Simulation summary

- the gas-phase dissociative ionization e⁻ + TaF3(NH2) → TaF2(NH2)⁺ + F + 2 e⁻: ωB97M-V//ωB97X-D3(BJ) (remark: not checked against measurements) 0 K thermochemical threshold energy 12.93 eV
- (111) facet of SrF2, top Sr atom (originally bonded to 7 F) carrying 1 C2H5 (the surface has 1 F fewer), 1.29 nm² surface cell: r2SCAN+rVV10 Bader charge q of the strontium atom 1.70 e, total Bader charge of the ligands -0.79 e, Δz(Sr), outward positive 0.00 Å, bond length from the Sr atom to its nearest bonded surface atom 2.48 Å, remaining back-bond count of the Sr atom to the surface 6
- hydroxylated (101) face of α-cristobalite SiO2 with 4.9 OH nm⁻² present as single silanols, band of the torsion of OH bonded to Hf (one mode per cell) at the reacting site before the step Hf-O-H* + SiCl4 → Hf-O-SiCl3* + HCl (earlier: HfCl4 binds at O-H and loses Cl as HCl, then H2O replaces the grafted group's Cl with OH, releasing HCl (three times)), cell area 1.6 nm²: rev-vdW-DF2 (remark: not checked against measurements; less sure, as it couples to atoms that were held) I_IR per cell (E ⊥ surface) 18 km/mol
- a-InGaZnO4 (cooling rate 270 K/ps), Zn atom (bonded to 4 O; to 5 O without the defect; 2.35 Å from the defect) at an O vacancy (charge 0; the missing O was bonded to 1 In and 3 Zn; nearest metals In at 1.4 Å, Zn at 1.7 Å, Zn at 2.1 Å, Zn at 2.4 Å and Ga at 3.7 Å): DFT (r2SCAN) (remark: not checked against measurements; a learned potential made the glass; with the core hole its sign may differ) initial-state Zn 1s core-level shift (CLS) from the mean Zn binding energy in the defect-free film 0.41 eV, initial-state contribution to the Zn 1s binding energy shift, referenced to the same atom with no defect present 0.79 eV